{"compound": "β-Si3N4", "space_group": "P63/m", "system": "interstitial O next to interstitial O, charge -1, spin 1/2, about C1 symmetry, nucleus: N with 1 N at 1.36 Å and 2 Si at 1.71 to 2.14 Å, part of the defect and with the most spin", "method": "HSE06", "isotropic ¹⁴N hfcc [MHz]": 43.8, "¹⁴N dipolar HFCC A_dip (A∥ = A_iso + 2A_dip) [MHz]": 38.4, "C_Q(¹⁴N) [MHz]": -4.64, "η_Q": 0.40, "Voronoi atomic spin population ρ [electrons]": 0.684, "site-projected net spin of s character (PAW sphere) [electrons]": 0.024}
{"compound": "SiBr₂CH₃(ads) on HfSi(210) (Si-term., b < c < a)", "method": "optB88-vdW//rev-vdW-DF2", "remark": "the same calculation in rev-vdW-DF2 missed its lab check", "formation energy w.r.t. CH₄(g) + SiH₄(g) + HBr(g) + H₂(g) [eV]": -3.46}